DFT results

Formula	Space group	Functional	Remark	Longitudinal speed of sound in a polycrystal [km/s]	Transverse speed of sound in a polycrystal [km/s]	Elastic Debye temperature [K]
CaZnAgIn	F-43m	PET-OMAD-S (machine-learned potential)	-	3.510	1.753	215.0
Zn₂CdHgS₃Se	Amm2	PBEsol	-	4.129	2.014	237.8
Co₄HfNbSi₄	Cmmm	HSE06	-	7.012	4.058	575.2
ScHfW₄	F-43m	PET-OMAD-S (machine-learned potential)	-	4.556	2.319	295.5
CaFeBiHfO₆	R3	PBEsol	not the ground state	5.219	2.509	355.5
ScHf₄Ti	Amm2	PBEsol	-	4.091	2.311	277.7
Sr₄CdAg₃In₄	Pm	PBEsol	-	3.371	1.807	200.5
MgHfPtPd	F-43m	SevenNet-l3i5 (machine-learned potential)	-	3.825	1.435	187.7
Sr₂MgAlIn₂	Cm	PBEsol	-	4.012	2.379	258.4
SrCaRu₄P₄	Cmmm	PBEsol	-	5.410	3.372	434.4
Be₄ZnCdSe₆	P1	HISS	-	5.187	2.960	364.1
Lu₃Zr	Pm-3m	MACE-MPA-0 (machine-learned potential)	-	3.473	1.989	218.5